Simulation summary

compound & symmetry & system & method & result \\
\hline
Ca4PdO6 & R-3c & at 300 K & r²SCAN & lattice thermal conductivity within one 100 nm grain (a) 2.9 W/(m K); lattice thermal conductivity within one 100 nm grain (b) 2.9 W/(m K); lattice thermal conductivity within one 100 nm grain (c) 4.4 W/(m K) \\
Zn2SeS & P-4m2 & - & r²SCAN & specific heat at 300 K 0.385 J/(g K) \\
TaRhGe & F-43m & at 600 K & r²SCAN & cubic forces at classical thermal displacements percent of harmonic 16; four phonon percent of heat carrying phonons scattering 5; tunnelling percent of conductivity 1 \\
La$_3$RhO$_6$ & R$\bar{3}$, #148 & - & r²SCAN & electronic permittivity 5.10; ionic permittivity 11.9; refractive index 2.26; birefringence 0.130; reflectance below the gap 0.149; electronic polarisability 21.4 Å³ per formula unit \\